Simulation summary

zinc-blende SiGe (F-43m), silicon-site vacancy (V_{Si}), an ordered alloy, charge +1, spin 1/2, about C3v symmetry, nucleus: Si with 4 Ge at 2.40 to 2.43 Å, 5.95 Å from the atom with the most spin, mean of 3 alike by r2SCAN on HSE06 geometries (remark: sensitive to the k-mesh; the isotropic part lacks core polarization) → isotropic ²⁹Si hyperfine coupling a -13.2 MHz, axial ²⁹Si hyperfine coupling b (A∥ = a + 2b) -3.21 MHz
InGaZnO4 in the amorphous phase, O atom (neighbours Zn at 1.94 Å (which has 5 O), Ga at 2.00 Å (5 O), Zn at 2.05 Å (4 O), In at 2.11 Å (6 O); 2.43 Å from the defect) at interstitial H (charge -1; as H on metal; nearest metals Zn at 1.7 Å, Ga at 1.9 Å, In at 3.0 Å, In at 3.3 Å and Zn at 3.4 Å) by r2SCAN (remark: not checked against measurements; a learned potential made the glass; usually not the lowest form at this charge; without the cell's charged background, about 0.2 eV higher per unit of positive charge; with the core hole its sign may differ) → initial-state O 1s binding-energy shift (relative to its element's mean in the defect-free film) -0.43 eV, initial-state O 1s binding-energy shift (relative to the same atom without the defect) -0.80 eV
tetragonal LaC2 (I4/mmm), r2SCAN lattice parameters and atomic positions by PBEsol + Boltzmann transport with a constant relaxation time (remark: the same calculation in r2SCAN missed its lab check on Hall coefficients for a constant mean free path) → ordinary weak-field Hall coefficient at 295 K (negative if electron-like) (field along a) -3.07 ×10⁻¹⁰ m³/C, ordinary weak-field Hall coefficient at 295 K (negative if electron-like) (field along c) -2.48 ×10⁻¹⁰ m³/C, ordinary weak-field Hall coefficient at 295 K (negative if electron-like) (averaged over directions) -2.88 ×10⁻¹⁰ m³/C
amorphous Si3N4 with 4.3 NH2 and 4.3 NH per nm², intact adsorbed GaMe3, coverage 0.86 per nm² by r2SCAN on r2SCAN+rVV10 geometries (remark: one small patch, and a learned potential made the glass; the surface is metastable, as it has a lower form) → shift of the vacuum level by the adsorbate (relative to the adsorbate-free surface) 0.80 eV
a-In–Ga–Zn–O with cation ratio In:Ga:Zn = 1:1:4, Ga atom (bonded to 4 O at 1.79 to 1.90 Å), quenched structure 4, no defects by r2SCAN with semicore states (remark: such values missed their lab check; a learned potential made the glass; the sign means little, as η is near 1) → quadrupole coupling C_Q of ⁷¹Ga 15.5 MHz
elementary step hfac* → CF3C(O)CC(CF3)O* + H* over Rh(211), hfac: hexafluoroacetylacetonate by optB88-vdW//rev-vdW-DF2 (remark: the same calculation in rev-vdW-DF2 missed its lab check) → activation barrier from the adsorbed reactant 0.95 eV
hydroxylated α-Al2O3(0001), with 15.3 bridging OH per nm², reaction O-H* + ZnEt2 → O-ZnEt* + C2H6 (first ligand exchange), 1.37 nm² cell by transition-state theory on ωB97M-V//r2SCAN+rVV10 (remark: r2SCAN+rVV10 missed its lab check on barriers) → log10 of the rate constant of crossing the barrier in s⁻¹ (from the adsorbed state, 100 °C) 2.8, log10 of the rate constant of crossing the barrier in s⁻¹ (from the adsorbed state, 200 °C) 4.9, log10 of the rate constant of crossing the barrier in s⁻¹ (from the adsorbed state, 300 °C) 6.3, log10 of the rate constant of crossing the barrier in s⁻¹ (from the adsorbed state, 400 °C) 7.2
Si(100)-(2×1), with one OH and one H on each dimer, and every OH on the same side of the row, surface Si atom (bonded to 3 Si, and to Si of the adsorbate; 1.5 Å below the adsorbate-free surface's top heavy atom) beside reacted Si2H6 (split into SiH3 (on Si) and H4OSi (with OH from the slab, with no bond to the surface)), coverage 0.85 per nm² by PBEsol ΔSCF on r2SCAN+rVV10 geometries (remark: its lab check passed, but had no case like this; other products may be lower) → core-level Si 2p3/2 binding energy (from the vacuum level of the adsorbate-free surface, calibrated to one measured line) 103.85 eV, core-level Si 2p3/2 binding-energy shift (relative to the substrate's own line) 0.14 eV